{"formula": "Y,Mo-codoped polar orthorhombic Hf0.5Zr0.5O2 (Pca2₁) with 12.5% Y and 6.25% Mo on the cation sites", "case": "zero stress, single Hf13Zr13Y4Mo2O64 SQS cell, homogeneous polarization switching with polar and spacer layers interchanged", "xc": "DFT (LDA)", "remark": "the same calculation in r2SCAN+rVV10 missed its lab check; real films switch at far lower fields", "theoretical intrinsic coercivity from the steepest slope of the polarization-reversal path, forward [MV/cm]": 9.1, "backward intrinsic coercive field (maximum-slope estimate from the switching path) [MV/cm]": 7.3}
{"formula": "β-PbF2(111)", "case": "ligand transfer F* + SiHCl(CH3)2 → Cl* + SiHF(CH3)2, which hands Cl to a top Pb atom (originally bonded to 7 F), 1.35 nm² cell", "xc": "transition-state theory on HSE06-D3(BJ)//r²SCAN+rVV10", "remark": "r2SCAN+rVV10 missed its lab check on barriers", "log10 of the gas-surface reaction rate per open site in s⁻¹ at 1 Torr and 150 °C, gas phase as the initial state": 1.0, "log10 of the gas-surface reaction rate per open site in s⁻¹ at 1 Torr and 250 °C, gas phase as the initial state": 0.8, "log10 of the gas-surface reaction rate per open site in s⁻¹ at 1 Torr and 350 °C, gas phase as the initial state": 0.8, "log10 of the kinetic constant in s⁻¹ for the adsorbed molecule passing over the barrier at 150 °C": 7.0, "log10 of the kinetic constant in s⁻¹ for the adsorbed molecule passing over the barrier at 250 °C": 7.8, "log10 of the kinetic constant in s⁻¹ for the adsorbed molecule passing over the barrier at 350 °C": 8.4}
{"formula": "monoclinic HfO2", "sg": "P21/c", "case": "In on Hf's site next to Zr on Hf's site, charge 0, spin 1/2, about C1 symmetry, nucleus: In with 7 O at 2.09 to 2.49 Å, part of the defect, 2.49 Å from the atom with the most spin", "xc": "hybrid DFT (HSE06)", "¹¹⁵In nuclear quadrupole coupling constant [MHz]": 165, "asymmetry parameter of the electric-field-gradient (EFG) tensor": 0.25, "net spin within the atom's Voronoi cell [electrons]": 0.001, "site-projected net spin of s character (PAW sphere) [electrons]": -0.005, "p-orbital spin population in the atom's PAW sphere [electrons]": -0.003, "integrated d spin density inside the atomic PAW sphere [electrons]": 0.006}
{"formula": "α-alumina", "case": "Te incorporated on the O sublattice, total magnetization (μB): 0 for q = 0, 1 for q = -1", "xc": "HISS", "remark": "one charge is never the lowest (negative U); this method missed its lab check", "(0/−1) defect level above the top of the valence band [eV]": 8.75, "(0/−1) defect level below the bottom of the conduction band [eV]": 0.70}
{"formula": "gaseous SiEt3", "case": "name: triethylsilicon", "xc": "G0W0@ωB97X-D3(BJ)//ωB97X-D3(BJ)", "remark": "not checked against measurements", "electron binding energy of occupied level 13, numbered downward from the highest with degenerate levels taken together [eV]": 15.7, "electron binding energy of occupied level 14, numbered downward from the highest with degenerate levels taken together [eV]": 16.0, "electron binding energy of occupied level 15, numbered downward from the highest with degenerate levels taken together [eV]": 20.1, "electron binding energy of occupied level 16, numbered downward from the highest with degenerate levels taken together [eV]": 20.6, "electron binding energy of occupied level 17, numbered downward from the highest with degenerate levels taken together [eV]": 23.9, "electron binding energy of occupied level 18, numbered downward from the highest with degenerate levels taken together [eV]": 24.3}
{"formula": "a-InGaZnO (In:Ga:Zn = 1:3:6)", "case": "O atom (neighbours Ga at 1.78 Å (which has 4 O), Zn at 1.89 Å (4 O), Zn at 1.94 Å (4 O); H at 2.30 Å; 2.3 Å from the defect) at interstitial H (charge -1; as H on metal; nearest metals Zn at 1.6 Å, Zn at 1.8 Å, Zn at 2.6 Å, Ga at 2.9 Å and Ga at 3.4 Å)", "xc": "HSE06 on r²SCAN geometries", "remark": "such values missed their lab check; a learned potential made the glass; usually not the lowest form at this charge; includes a lasting rearrangement of the glass", "¹⁷O C_Q [MHz]": 5.49, "EFG tensor asymmetry": 0.43}
{"formula": "the reaction CH3CCHCCH2* → CH2CCH* + CH3C* on Al/Cu-terminated θ-CuAl2(101)", "xc": "harmonic transition-state theory on r²SCAN+rVV10//rev-vdW-DF2", "remark": "the same calculation in rev-vdW-DF2 missed its lab check on barriers; the surface itself rearranges; a much lower path may exist", "log10(k_f/s⁻¹) at 200 °C": -5.8, "log10(k_f/s⁻¹) at 300 °C": -2.5, "log10(k_f/s⁻¹) at 400 °C": -0.2, "log₁₀(k_−1/s⁻¹), reverse step, per site with θ = 1 for each reacting adsorbate, T = 300 °C": 3.8}
{"formula": "ordered Hf0.5Zr0.5O2", "sg": "Pc, #7", "case": "oxygen–zirconium divacancy, O site, CN = 2 Hf + 1 Zr, ⟨d⟩ = 2.11 Å, M = 0 μB (q = +2) and 1 μB (q = +1), metastable geometry for q = +2", "xc": "HISS", "remark": "a lower electronic state was found; the host also self-traps holes; such values missed their lab check", "vertical photoionisation energy for hole release from charge state +2 [eV]": 2.39}
{"formula": "amorphous In-Ga oxide (In:Ga = 2:1)", "case": "Ga atom (neighbours O at 1.82, 1.85 and 1.86 Å; H at 1.57 Å; nearest metal Ga at 3.14 Å; 1.57 Å from the defect) at an O vacancy holding one H (charge -1; as H on metal; the missing O was bonded to 1 In and 2 Ga; nearest metals In at 1.7 Å, Ga at 1.9 Å, Ga at 2.4 Å, In at 3.2 Å and Ga at 3.4 Å)", "xc": "LAK on r²SCAN geometries", "remark": "such values missed their lab check; a learned potential made the glass; it may ionize in a larger cell; metals trap two of the electrons, and in HSE06 such forms are almost never as stable as charge +1", "⁷¹Ga quadrupole coupling C_Q (eQV_zz/h) [MHz]": 8.0, "EFG tensor asymmetry": 0.41}
{"formula": "an O vacancy in amorphous Ga-Zn oxide (Ga:Zn = 5:1)", "case": "174-atom sample no. 4", "xc": "HISS + transition-state theory with r²SCAN prefactors", "remark": "a learned potential made the glass; not checked against measurements; corrected for the glass's own relaxation", "log10 D_eff [cm²/s] (T = 100 °C, E_F = CBM, trapping at q = 0)": -49.2, "log10 D_eff [cm²/s] (T = 200 °C, E_F = CBM, trapping at q = 0)": -38.7, "log10 D_eff [cm²/s] (T = 300 °C, E_F = CBM, trapping at q = 0)": -31.9, "log10 D_eff [cm²/s] (T = 400 °C, E_F = CBM, trapping at q = 0)": -27.1}
{"formula": "amorphous In-Ga-Zn oxide (In:Ga:Zn = 2:3:1)", "case": "O atom (bonded to 2 In and 1 Ga; 3.50 Å from the defect) at an O vacancy (charge 0; the missing O was bonded to 2 In and 2 Ga; nearest metals In at 1.9 Å, Ga at 1.9 Å, Ga at 2.4 Å, In at 2.4 Å and In at 3.6 Å)", "xc": "DFT (r2SCAN)", "remark": "not checked against measurements; a learned potential made the glass; with the core hole its sign may differ", "initial-state O 1s core-level shift (CLS) from the mean O binding energy in the defect-free film [eV]": -0.47, "O 1s binding energy shift in the initial-state approximation, relative to the same atom without the defect [eV]": -0.10}
{"formula": "an extra O atom in amorphous Ti38B25N37", "case": "in one cell, at the highest saddle of the easiest endless path, with nearby atoms B 1.49, B 1.69, B 1.73, Ti 2.04, Ti 2.61 Å away", "xc": "DFT (r2SCAN)", "remark": "a learned potential made the glass", "q_Bader(O) [e]": -1.56, "approximate V̄_O per atom [Å^3]": 8.1, "ΔM_cell on adding O [μB]": 1.22, "largest shift in a host atom's position (one boron atom) [Å]": 0.44}
{"formula": "InGaZnO4", "case": "recoiling O atom, layered, Ga/Zn-ordered structure, axes b < a < c, bonded to 1 Ga and 3 In, 182-atom cell at 0 K, kicked along [-1 0.76 0.51], 20° from pointing at a bonded neighbour, on a line that passes 0.8 Å from the In atom 2.1 Å ahead, one trajectory after a recoil of 29.7 eV", "xc": "HSE06 on r²SCAN geometries", "remark": "not checked against measurements; may depend on the k-points and the cell's size", "total formation energy of the relaxed residual defects [eV]": 6.36}
{"formula": "monoclinic zirconia", "case": "complex of C incorporated on the O sublattice and Ga incorporated on the Zr sublattice, charge 0, spin 1/2, on the O site with 3 Zr at a mean 2.09 Å, about C1 symmetry, nucleus: O with 3 Zr at 2.03 to 2.18 Å, 2.98 Å from the atom with the most spin", "xc": "hybrid DFT (HSE06)", "remark": "this charge is never the stable one", "¹⁷O isotropic hyperfine coupling constant [MHz]": -6.80, "anisotropic part b of the ¹⁷O hyperfine interaction (A∥ = a_iso + 2b) [MHz]": -2.43, "¹⁷O nuclear quadrupole coupling e²Qq/h [MHz]": 0.73, "asymmetry parameter of the electric-field-gradient (EFG) tensor": 0.48, "net spin within the atom's Voronoi cell [electrons]": 0.019, "site-projected net spin of s character (PAW sphere) [electrons]": 0.001}
{"formula": "antipolar Pbca Hf0.5Zr0.5O2 co-doped with 6.25% Sc on the cation sublattice and 3.12% Cl on the anion sublattice", "case": "σ = 0, single SQS configuration, Hf15Zr15Sc2O62Cl2", "xc": "r²SCAN+rVV10", "remark": "not checked against measurements", "ΔE vs. Pca2_1 [meV per formula unit]": -17.7}
{"formula": "adsorbed Mo monomer on Ag(111) stretched biaxially by 1.5%", "xc": "r²SCAN+rVV10", "remark": "this method missed its lab check on metal adatoms", "E_b of the adatom relative to the free atom (negative = bound) [eV]": -1.957}
{"formula": "near-interfacial N atom occupying one C site in a stack of SiO2 on the polar planes of 4H-SiC", "case": "1.5 Å deep in 4H-SiC from interface 1, SiO2 on the (0001) Si face, 4-fold Si-coordinated site", "xc": "HISS", "remark": "one site in one model; the same calculation in HSE06 missed its lab check", "thermodynamic charge-state transition energy (+1/0) measured from the valence band top of 4H-SiC [eV]": 3.40}
{"formula": "amorphous GaZnO_x (Ga/Zn = 1/1)", "case": "Ga atom (bonded to 4 O at 1.81 to 1.87 Å), pristine structure from quench run 7", "xc": "r²SCAN with semicore states", "remark": "such values missed their lab check; a learned potential made the glass", "⁷¹Ga quadrupole coupling C_Q (eQV_zz/h) [MHz]": 18.5}
{"formula": "4H-silicon carbide", "sg": "P6_3mc, #186", "case": "complex of a C antisite on the Si site and Sc incorporated on the Si sublattice, 4H polytype, charge -1, on the Si site with 4 C at 1.88 to 1.89 Å, atom: Sc with 4 C at 2.10 to 2.15 Å, part of the defect", "xc": "r²SCAN ΔSCF", "remark": "such values missed their lab check, which had only other elements", "Sc 2p XPS chemical shift vs. Sc on the Si site (q = -1) [eV]": -0.04, "Sc 2p BE shift due to initial-state effects, relative to the Sc-on-Si defect at q = -1 [eV]": 0.00, "Sc 2p XPS shift due to final-state effects (referenced to scandium substituting for silicon in the -1 charge state) [eV]": -0.04}
{"formula": "hydrogenated amorphous silicon, with 10% H (modelled as H12Si108)", "case": "reaction Si-H + HCl → Si-Cl + H2 of one molecule with one Si-H bond, at one 1.5 Å bond picked as typical, with the attacked Si bonded to H at 1.50, Si at 2.33, Si at 2.35 and Si at 2.48 Å, and the leaving H to 1 Si", "xc": "rev-vdW-DF2 on r²SCAN+rVV10 geometries", "remark": "barely checked against measurements; a learned potential made the glass; probably about 0.2 eV too low, to judge by coupled cluster on molecules", "E_a (from the molecule's lowest state next to the bond) [eV]": 0.14}
{"formula": "cubic boron nitride", "case": "interstitial Ar", "xc": "hybrid DFT (HSE06)", "remark": "the carriers may be the host's own; a lower state may be missing; not converged with the cell's size; this method missed its lab check on levels", "PL band width W(300 K) for hole capture by the 0 state [eV]": 0.75}
{"formula": "ordered In0.25Al0.75P", "sg": "P-43m, #215", "case": "Ta incorporated on the In sublattice, chemically ordered alloy", "xc": "r²SCAN with HSE06 band edges", "ZPL energy for hole capture by the 0 charge state [eV]": 1.30, "lattice relaxation energy for hole capture by the 0 charge state [eV]": 0.16, "⟨ħω⟩ (h⁺ capture, initial q = 0) [meV]": 45, "lower bound on the Huang–Rhys factor S for hole capture in charge state 0": 3.6, "classical energy barrier for hole capture by multiphonon emission at charge 0 [eV]": 2.04, "PL band width W(300 K) for hole capture by the 0 state [eV]": 0.24}
{"formula": "rhombohedral lanthanum aluminate", "sg": "R-3c, #167", "case": "Mg incorporated on the Al sublattice", "xc": "r²SCAN with HSE06 band edges + a polaron self-interaction correction", "remark": "this method missed its lab check on levels", "zero-phonon line (ZPL) for electron capture at q = 0 [eV]": 4.69, "E_rel (e⁻ capture at q = 0) [eV]": 0.88, "⟨ħω⟩ (e⁻ capture, initial q = 0) [meV]": 58, "lower limit on the Huang–Rhys factor for electron capture by a center of charge 0": 15.0, "classical energy barrier to non-radiative electron capture by the defect in charge state 0 [eV]": 4.12, "emission FWHM at 300 K for electron capture in charge state 0 [eV]": 0.59}
{"formula": "step in which adsorbed RuCl2(CO)3 and adsorbed AlCl3 react to give adsorbed RuCl(CO)3 and adsorbed AlCl4 on Al/Ru-terminated RuAl(110)", "xc": "rev-vdW-DF2", "remark": "this method missed its lab check; a much lower path may exist", "activation energy relative to the separately adsorbed reactants [eV]": 1.67}